| compound | space group | case | theory | substitution energy E_sub [eV] |
|---|---|---|---|---|
| ZnAl2Te4 | I-4 | Hg substituting for Al (site 2 of 2), 1 in 10 | GGA-PBEsol | 1.36 |